At the GGA-PBE level, CrCdTe2 (space group R3m) (on the lattice of CrMnTe2) shows a net moment of 1.00 μB/atom. According to optB88-vdW, As3Mn4Na4P (space group Pmm2, No. 25) (antiferromagnetic order between adjacent (100) planes) has a net moment of 0.00 μB/atom. According to r²SCAN, Fe7O8 (space group R-3m, No. 166) (under uniaxial strain of -3% in the [0001] direction) has a net moment of 0.29 μB/atom. According to SCAN, CaCu5-type Co5Gd has a net moment of 2.48 μB/atom. Experimentally, it has a saturation moment per atom of 0.2 μB (hexagonal, 0 K). At the GGA-PBE level, MnReSb2Yb (space group P3m1, No. 156) (under uniaxial strain of -1.5% in the [0001] direction) (remark: 4f moments left out) shows a net moment of 0.50 μB/atom. At the GGA-PBE level, RuCo3GeSi3 (space group R3) (+1.5% biaxial strain in the (0001) plane) shows a net moment of 0.12 μB/atom. At the DFT-LDA level, BaSSb2Ti2 (space group P4/mmm, No. 123) shows a net moment of 0.00 μB/atom. At the GGA-PBEsol level, AlCo (space group P3m1, No. 156) shows a net moment of 0.56 μB/atom. According to WC, cubic perovskite O3RuSr has a net moment of 0.28 μB/atom. As measured, O3RuSr (orthorhombic) has a saturation moment per atom of 0.28 μB (low temperature). At the RPBE level, Nb3VSe8 (space group P3m1) (+3.38% shear strain between [0001] and [1-100]) shows a net moment of 0.10 μB/atom. According to GGA-PBEsol, MnCd2Al (space group Fm-3m) has a net moment of 0.88 μB/atom. According to HSE, a sheet of ZrVSe2Te2 (+1.6% biaxial strain in its plane) has a net moment of 0.28 μB/atom. At the PW91 level, PdNi2 (space group C2/c) shows a net moment of 0.55 μB/atom. According to GGA-PBE, CrInLa4 (space group F-43m, No. 216) has a net moment of 0.36 μB/atom. According to DFT-LDA, AuMn2Zn (space group P4/mmm, No. 123) has a net moment of 0.00 μB/atom. At the DFT-LDA level, Al3IrMn3Sn (space group P-6m2, No. 187) (-1.6% isotropic strain within the (0001) plane) shows a net moment of 0.63 μB/atom.